First-principles data

r2SCAN run on a-InGaZnO (In:Ga:Zn = 4:2:3), O atom (neighbours Zn at 1.90 Å (which has 4 O), Zn at 1.95 Å (4 O), In at 2.20 Å (5 O), In at 2.32 Å (6 O); 2.52 Å from the defect) at an O vacancy holding one H (charge -1; as H on metal; the missing O was bonded to 1 In, 1 Ga and 2 Zn; nearest metals In at 1.4 Å, In at 2.1 Å, In at 2.1 Å, Zn at 3.0 Å and Ga at 3.4 Å) (remark: such values missed their lab check; a learned potential made the glass; metals trap two of the electrons, and in HSE06 such forms are almost never as stable as charge +1) finished: ¹⁷O quadrupolar coupling constant C_Q = -1.79 MHz, quadrupolar asymmetry parameter ηQ = 0.30
r2SCAN run on melt-quenched amorphous InGaZnO₄ (quench rate 270 K/ps), O atom (bonded to 3 In and 1 Zn at 1.96 to 2.37 Å), pristine, quenched model 6 (remark: such values missed their lab check; a learned potential made the glass) finished: ¹⁷O quadrupolar coupling constant C_Q = 4.07 MHz, quadrupolar asymmetry parameter ηQ = 0.43
r²SCAN with semicore states run on amorphous In-Ga-Zn oxide (In:Ga:Zn = 2:1:2), O atom (bonded to 1 In, 1 Ga and 1 Zn at 1.86 to 2.11 Å), defect-free, quenched sample 4 (remark: such values missed their lab check; a learned potential made the glass) finished: ¹⁷O quadrupolar coupling constant C_Q = 4.81 MHz
r²SCAN with semicore states run on In-Ga-O in the amorphous phase (In:Ga at. ratio 2:1), O atom (bonded to 2 In and 1 Ga at 1.84 to 2.15 Å), pristine, quenched model 1 (remark: such values missed their lab check; a learned potential made the glass) finished: ¹⁷O quadrupolar coupling constant C_Q = 3.50 MHz
r²SCAN with semicore states run on amorphous In-Ga-Zn oxide (In:Ga:Zn = 3:1:2), O atom (bonded to 2 In and 1 Ga at 1.83 to 2.11 Å), defect-free, quenched sample 5 (remark: such values missed their lab check; a learned potential made the glass) finished: ¹⁷O quadrupolar coupling constant C_Q = 4.63 MHz
r²SCAN with semicore states run on amorphous In-Zn oxide (In:Zn = 1:5), O atom (bonded to 4 Zn at 1.96 to 2.08 Å), defect-free, quenched sample 2 (remark: such values missed their lab check; a learned potential made the glass; the sign means little, as η is near 1) finished: ¹⁷O quadrupolar coupling constant C_Q = 2.15 MHz
LAK on r²SCAN geometries run on amorphous In-Ga-Zn oxide (In:Ga:Zn = 1:3:2), O atom (bonded to 1 In, 1 Ga and 2 Zn; 3.32 Å from the defect) at an O vacancy (charge +2; the missing O was bonded to 1 In, 1 Ga and 1 Zn; nearest metals In at 2.4 Å, Zn at 2.4 Å, Ga at 3.2 Å, Ga at 3.3 Å and In at 3.4 Å) (remark: such values missed their lab check; a learned potential made the glass; includes a lasting rearrangement of the glass) finished: ¹⁷O quadrupolar coupling constant C_Q = -2.27 MHz
r²SCAN with semicore states run on In-Ga-O in the amorphous phase (In:Ga at. ratio 1:5), O atom (bonded to 3 Ga at 1.84 to 2.10 Å), pristine, quenched model 2 (remark: such values missed their lab check; a learned potential made the glass) finished: ¹⁷O quadrupolar coupling constant C_Q = 4.12 MHz
HSE06 on r²SCAN geometries run on Ga-Zn-O in the amorphous phase (Ga:Zn at. ratio 5:1), O atom (bonded to 3 Ga at 1.82 to 2.22 Å), pristine, quenched model 1 (remark: such values missed their lab check; a learned potential made the glass) finished: ¹⁷O quadrupolar coupling constant C_Q = 5.45 MHz
LAK on r²SCAN geometries run on a-InGaZnO (In:Ga:Zn = 1:3:6), O atom (bonded to 1 Ga and 2 Zn; 1.92 Å from the defect) at an O vacancy (charge +2; the missing O was bonded to 1 Ga and 3 Zn; nearest metals Zn at 2.1 Å, Zn at 2.4 Å, Ga at 2.5 Å, Ga at 2.9 Å and Zn at 3.2 Å) (remark: such values missed their lab check; a learned potential made the glass; the structure isn't a minimum in HSE06; includes a lasting rearrangement of the glass) finished: ¹⁷O quadrupolar coupling constant C_Q = 4.73 MHz
r2SCAN run on Ga₂O₃ in the amorphous phase, O atom (bonded to 3 Ga; to 2 Ga without the defect; 3.65 Å from the defect) at interstitial H (charge -1; as a hydroxyl; nearest metals Ga at 2.5 Å, Ga at 2.5 Å, Ga at 2.6 Å, Ga at 2.7 Å and Ga at 2.7 Å) (remark: such values missed their lab check; a learned potential made the glass; metals trap two of the electrons, and in HSE06 such forms are almost never as stable as charge +1; includes a lasting rearrangement of the glass) finished: ¹⁷O quadrupolar coupling constant C_Q = 4.83 MHz, quadrupolar asymmetry parameter ηQ = 0.43
LAK on r²SCAN geometries run on a-InGaZnO (In:Ga:Zn = 1:1:2), O atom (bonded to 1 Ga and 2 Zn; 3.37 Å from the defect) at an O vacancy (charge 0; the missing O was bonded to 2 Ga and 1 Zn; nearest metals Ga at 1.5 Å, Ga at 1.8 Å, Ga at 3.2 Å, Zn at 3.3 Å and Zn at 3.4 Å) (remark: such values missed their lab check; a learned potential made the glass; includes a lasting rearrangement of the glass) finished: ¹⁷O quadrupolar coupling constant C_Q = 3.59 MHz
HSE06 on r²SCAN geometries run on amorphous In2O3, O atom (bonded to 4 In; 3.64 Å from the defect) at an O vacancy (charge +2; the missing O was bonded to 3 In; nearest metals In at 2.4 Å, In at 2.6 Å, In at 2.8 Å, In at 3.8 Å and In at 3.9 Å) (remark: such values missed their lab check; a learned potential made the glass) finished: ¹⁷O quadrupolar coupling constant C_Q = -3.02 MHz
r²SCAN with semicore states run on amorphous In-Zn oxide (In:Zn = 1:3), O atom (bonded to 3 Zn at 1.85 to 1.94 Å), defect-free, quenched sample 4 (remark: such values missed their lab check; a learned potential made the glass; the sign means little, as η is near 1) finished: ¹⁷O quadrupolar coupling constant C_Q = 2.16 MHz
LAK on r²SCAN geometries run on a-InGaZnO (In:Ga:Zn = 1:2:1), O atom (neighbours Ga at 1.93 Å (which has 4 O), In at 2.18 Å (5 O), In at 2.24 Å (6 O), In at 2.24 Å (5 O); 2.46 Å from the defect) at an O vacancy holding one H (charge +1; as H on metal; the missing O was bonded to 1 In, 2 Ga and 1 Zn; nearest metals Ga at 1.8 Å, In at 2.0 Å, Ga at 2.5 Å, Zn at 2.6 Å and Ga at 3.7 Å) (remark: such values missed their lab check; a learned potential made the glass; the sign means little, as η is near 1) finished: ¹⁷O quadrupolar coupling constant C_Q = 1.69 MHz, quadrupolar asymmetry parameter ηQ = 0.90
LAK on r²SCAN geometries run on a-InGaZnO (In:Ga:Zn = 5:1:6), O atom (bonded to 1 In and 3 Zn; 2.89 Å from the defect) at an O vacancy (charge +2; the missing O was bonded to 1 In, 1 Ga and 2 Zn; nearest metals In at 2.2 Å, Zn at 2.6 Å, Zn at 2.8 Å, Ga at 2.9 Å and Zn at 3.0 Å) (remark: such values missed their lab check; a learned potential made the glass; the structure isn't a minimum in HSE06) finished: ¹⁷O quadrupolar coupling constant C_Q = -1.77 MHz
LAK on r²SCAN geometries run on In-Ga-O in the amorphous phase (In:Ga at. ratio 1:1), O atom (bonded to 3 In and 1 Ga; 3.26 Å from the defect) at an O vacancy holding one H (charge -1; as H on metal; the missing O was bonded to 1 In and 2 Ga; nearest metals Ga at 1.9 Å, Ga at 2.1 Å, In at 2.2 Å, In at 3.5 Å and Ga at 3.7 Å) (remark: such values missed their lab check; a learned potential made the glass; metals trap two of the electrons, and in HSE06 such forms are almost never as stable as charge +1) finished: ¹⁷O quadrupolar coupling constant C_Q = -1.61 MHz
r2SCAN run on In-Zn-O in the amorphous phase (In:Zn at. ratio 2:1), O atom (bonded to 2 In and 1 Zn; 2.97 Å from the defect) at interstitial H (charge -1; as H on metal; nearest metals In at 1.9 Å, In at 2.1 Å, In at 3.6 Å, In at 3.7 Å and In at 3.8 Å) (remark: such values missed their lab check; a learned potential made the glass; usually not the lowest form at this charge) finished: ¹⁷O quadrupolar coupling constant C_Q = 4.95 MHz, quadrupolar asymmetry parameter ηQ = 0.52
LAK on r²SCAN geometries run on a-InGaZnO (In:Ga:Zn = 2:1:1), O atom (bonded to 3 In and 1 Zn; 3.62 Å from the defect) at an O vacancy holding one H (charge +1; as H on metal; the missing O was bonded to 1 In, 1 Ga and 1 Zn; nearest metals Ga at 1.7 Å, Zn at 2.1 Å, In at 2.1 Å, In at 3.6 Å and In at 3.8 Å) (remark: such values missed their lab check; a learned potential made the glass) finished: ¹⁷O quadrupolar coupling constant C_Q = 2.92 MHz
r2SCAN run on In-Zn-O in the amorphous phase (In:Zn at. ratio 1:1), O atom (bonded to 2 In and 2 Zn; 3.60 Å from the defect) at interstitial H (charge +1; as a hydroxyl; nearest metals In at 2.5 Å, In at 2.7 Å, In at 2.7 Å, Zn at 2.8 Å and Zn at 2.9 Å) (remark: such values missed their lab check; a learned potential made the glass; includes a lasting rearrangement of the glass) finished: ¹⁷O quadrupolar coupling constant C_Q = 3.00 MHz, quadrupolar asymmetry parameter ηQ = 0.47
LAK on r²SCAN geometries run on a-InGaZnO (In:Ga:Zn = 10:1:1), O atom (neighbours In at 2.13 Å (which has 5 O), In at 2.16 Å (5 O), In at 2.28 Å (6 O), In at 2.42 Å (5 O); 2.72 Å from the defect) at an O vacancy (charge 0; the missing O was bonded to 4 In; nearest metals In at 1.9 Å, In at 2.1 Å, In at 2.3 Å, In at 2.3 Å and In at 3.4 Å) (remark: such values missed their lab check; a learned potential made the glass) finished: ¹⁷O quadrupolar coupling constant C_Q = 1.68 MHz, quadrupolar asymmetry parameter ηQ = 0.81
r2SCAN run on a-InGaZnO (In:Ga:Zn = 3:1:1), O atom (bonded to 4 In; 3.10 Å from the defect) at an O vacancy (charge +2; the missing O was bonded to 2 In, 1 Ga and 1 Zn; nearest metals Zn at 2.1 Å, In at 2.5 Å, In at 2.5 Å, Ga at 2.7 Å and In at 3.5 Å) (remark: such values missed their lab check; a learned potential made the glass; includes a lasting rearrangement of the glass) finished: ¹⁷O quadrupolar coupling constant C_Q = 5.58 MHz, quadrupolar asymmetry parameter ηQ = 0.08
LAK on r²SCAN geometries run on a-InGaZnO (In:Ga:Zn = 5:1:3), O atom (bonded to 2 In and 1 Ga at 1.83 to 2.20 Å), pristine, quenched model 1 (remark: such values missed their lab check; a learned potential made the glass) finished: ¹⁷O quadrupolar coupling constant C_Q = 4.13 MHz
HSE06 on r²SCAN geometries run on amorphous Ga-Zn oxide (Ga:Zn = 1:2), O atom (bonded to 2 Ga and 1 Zn; 3.11 Å from the defect) at interstitial H (charge -1; as H on metal; nearest metals Zn at 1.6 Å, Zn at 1.7 Å, Zn at 2.9 Å, Ga at 3.0 Å and Zn at 3.2 Å) (remark: such values missed their lab check; a learned potential made the glass; usually not the lowest form at this charge; the sign means little, as η is near 1) finished: ¹⁷O quadrupolar coupling constant C_Q = 5.39 MHz